With PBEsol on HSE06 geometries, we obtain for the mean line of the regular Ge atoms inside the amorphous GeO2 in a stack of GeO2/Ge(001) (remark: one small model of the interface) a σ of the initial-state Ge 2p core-level shifts over atoms of 0.16 eV.